DFT results

| formula | symmetry | system | method | remark | calculated band gap E_g [eV] | measured |
|---|---|---|---|---|---|---|
| La2Zn2O5 | Pnma | - | TASK | - | 3.2 | - |
| triclinic WNb7Ba8O28 | No. 1 | - | HSE06 | - | 2.0 | - |
| tetragonal Tl4KSe2I | No. 140 | - | evGW0 | - | 1.1 | - |
| cubic CuNaK30F32 | No. 221 | treated as non-magnetic | PBE0 | - | 4.9 | - |
| orthorhombic AlErO3 | No. 62 | - | TASK | 4f levels left out | 7.7 | - |
| triclinic CrB11S12O54 | No. 1 | - | r2SCAN+rVV10 | - | 2.3 | - |
| rhombohedral Pb2TeS | No. 166 | - | r2SCAN | - | 0.9 | - |
| rhombohedral Ir2Ba3O9 | No. 167 | - | HSE06 | - | 2.4 | - |
| rhombohedral CsHf2As3O12 | No. 167 | - | HSE06 | - | 6.5 | - |
| K3GeTe3 | C2/c | - | HSE06 | - | 1.9 | - |
| monoclinic Bi2Pt2Sr | No. 11 | - | r2SCAN | - | 0.0 | Bi2Pt2Sr (CaBe2Ge2 type, P4/nmm): band gap 0 eV (a metal, no gap) |
| orthorhombic CuY2CsS4 | No. 63 | - | r2SCAN+rVV10 | - | 1.2 | - |
| monoclinic Al4SrO7 | No. 15 | - | DD-RSH-CAM with spin-orbit coupling | - | 8.1 | Al4SrO7 (C2/c): optical gap 5.11 eV (powder, doped with 15% Dy3+, combustion synthesis, UV absorption) |
| Hg8Cd7CrTe8S8 | P1 | - | HSE06 | - | 0.4 | - |
| monoclinic PaLi3Se4 | No. 13 | - | HSE06 | - | 2.3 | - |
| tetragonal AlCuGeTe4 | No. 82 | - | HSE06+D3 | - | 0.7 | - |